PBEsol on HSE06 geometries gives S on N's site next to a vacancy of Al in wurtzite AlN (P63mc) (charge 0, spin 1, about Cs symmetry, nucleus: N with 4 Al at 1.89 to 1.90 Å, 2.9 Å from the atom with the most spin, mean of 2 alike, the higher in isotropic coupling's size of 2 such) an isotropic part of the nitrogen-14 hyperfine tensor of 1.42 MHz, an axial part b of the ¹⁴N hyperfine interaction (A∥ = a_iso + 2b) of 1.31 MHz, a ¹⁴N quadrupole coupling constant e²qQ/h of 0.16 MHz and a spin density integrated over the atom's Voronoi cell of 0.048 electrons.
HSE06 gives a Cd(Ga)-Ge(Ga) pair in hexagonal gallium mononitride (charge +1, spin 1/2, about C1 symmetry, nucleus: N with 3 Ga at 1.90 to 1.93 Å and 1 Cd at 2.13 Å, 3.54 Å from the atom with the most spin) an isotropic part of the nitrogen-14 hyperfine tensor of 2.35 MHz, an axial part b of the ¹⁴N hyperfine interaction (A∥ = a_iso + 2b) of 3.80 MHz, a ¹⁴N quadrupole coupling constant e²qQ/h of 0.61 MHz, a η_Q of 0.72, a spin density integrated over the atom's Voronoi cell of 0.071 electrons and an integrated s spin density inside the atomic PAW sphere of 0.002 electrons.
DD-PBE0 on HSE06 geometries predicts that Al on Si's site next to O on N's site in Si2N2O (Cmc21) (charge +1, spin 1/2, about C1 symmetry, nucleus: N with 2 Si at 1.70 to 1.71 Å and 1 Al at 1.78 Å, 2.87 Å from the atom with the most spin) has an isotropic part of the nitrogen-14 hyperfine tensor of 5.96 MHz, an axial part b of the ¹⁴N hyperfine interaction (A∥ = a_iso + 2b) of 2.51 MHz, a ¹⁴N quadrupole coupling constant e²qQ/h of -1.49 MHz and a spin density integrated over the atom's Voronoi cell of 0.045 electrons.
DD-PBE0 on HSE06 geometries gives a N(O)-N(O) pair in hafnium zirconate (Pc, no. 7) (polar orthorhombic phase, Hf and Zr in alternate (001) planes, charge +3, spin 1/2, on the O site with 2 Hf and 1 Zr at a mean 2.11 Å and the O site with 2 Hf and 2 Zr at a mean 2.19 Å, about C1 symmetry, nucleus: N with 1 N at 1.17 Å, 1 Hf at 2.21 Å and 1 Zr at 2.26 Å, part of the defect, 1.17 Å from the atom with the most spin) an isotropic part of the nitrogen-14 hyperfine tensor of -0.81 MHz, an axial part b of the ¹⁴N hyperfine interaction (A∥ = a_iso + 2b) of 18.5 MHz, a ¹⁴N quadrupole coupling constant e²qQ/h of 4.58 MHz and a spin density integrated over the atom's Voronoi cell of 0.311 electrons.
r2SCAN on HSE06 geometries predicts that an Al(B)-O(N) pair in h-boron nitride (at the measured lattice, charge 0, spin 1/2, about Cs symmetry, nucleus: N with 3 B at 1.45 to 1.51 Å and 1 Al at 2.26 Å, 1.51 Å from the atom with the most spin) (remark: in a test radical the isotropic part was over 25% off the all-electron value) has an isotropic part of the nitrogen-14 hyperfine tensor of 34.5 MHz and an axial part b of the ¹⁴N hyperfine interaction (A∥ = a_iso + 2b) of 4.50 MHz.
r2SCAN on HSE06 geometries gives Ag on Si's site in beta-Si3N4 (P63/m) (charge -2, spin 1/2, about Cs symmetry, nucleus: N with 2 Si at 1.65 Å and 1 Ag at 2.05 Å, 2.05 Å from the atom with the most spin) (remark: in a test radical the isotropic part was over 25% off the all-electron value) an isotropic part of the nitrogen-14 hyperfine tensor of 20.1 MHz and an axial part b of the ¹⁴N hyperfine interaction (A∥ = a_iso + 2b) of 4.98 MHz.